Simulation summary

According to r²SCAN, the Ga6AuRu5 (001) surface (Immm) (film 12.7 angstroms in thickness) has a work function φ of 4.8 eV.
At the LDA level, the Cr2Ti2C3 (001) surface (C2/m) (film 4.8 angstroms in thickness) (remark: doubtful: the result may owe much to the strain of another method's geometry) shows a work function φ of 4.2 eV.
At the HISS level, a (10-10) slab of Zn2Ni6Ge (thickness ≈ 12 Å, indices referred to the ordered cell) shows a work function φ of 4.6 eV.
According to r²SCAN-L, a (100) slab of Ga2Nb2Ti (thickness ≈ 14 Å, indices referred to the ordered cell) (remark: doubtful: the cells may be in different spin or electronic states, so their differences needn't come from the stated change) has a work function φ of 3.9 eV.
At the GGA-PBEsol level, the Ni3N (11-20) surface (P6322) (film 4.5 angstroms in thickness) shows a work function φ of 4.7 eV.
At the optB88-vdW level, the PdNbSi (010) surface (Pnma) (film 3.7 angstroms in thickness) shows a work function φ of 4.7 eV.
At the optPBE-vdW level, the (11-20) surface of Hf4AuSnN2 (P-6m2) (6.5 Å film) shows a work function φ of 3.9 eV.
At the HSE level, the NbTi2CN2 (001) surface (I4/mmm) (film 12.8 angstroms in thickness) shows a work function φ of 2.9 eV.
At the BEEF-vdW level, the CuRh3 (11-20) surface (R-3m) (film 13.3 angstroms in thickness) shows a work function φ of 4.8 eV.
At the GGA-PBEsol level, a (101) slab of In4AuRh (~7 Å slab cut parallel to {111} of the cubic parent structure, with Ga occupying the outermost In sites) shows a work function φ of 4.2 eV.
According to r²SCAN, a (100) slab of Zn4PdPt (slab thickness of about 8 Å, indexed in the ordered cell, Zn atoms nearest the surface replaced with Mg) has a work function φ of 3.1 eV.
At the r²SCAN level, the (101) surface of Ir4Cu (I4/m) (9.6 Å film) shows a work function φ of 4.9 eV.